an O vacancy near the interface of amorphous Al2O3 on amorphous InGaZn4O7, 5.0 Å into the amorphous InGaZn4O7 from interface 1, at a site bonded to 1 Ga + 3 Zn by HSE06 (remark: one site in one model; the glass itself may hold the carrier; includes a wider rearrangement of the stack; a lower structure may be missing; this method missed its lab check) → (+2/0) charge transition level above the a-InGaZn4O7 VBM 1.86 eV, E_CBM(a-InGaZn4O7) − ε(+2/0) 0.61 eV, (+2/0) charge transition level above the a-Al2O3 VBM 1.58 eV, E_CBM(a-Al2O3) − ε(+2/0) 3.86 eV
In_Hf near the a-HfO2/a-InGaZn4O7 interface, within a-HfO2, 1.1 Å beyond interface 1, first shell of 7 O by TASK (remark: one site in one model; one charge is only metastable; the glass itself may hold the carrier; the same calculation in HSE06 missed its lab check) → (0/-1) charge transition level above the a-InGaZn4O7 VBM -0.42 eV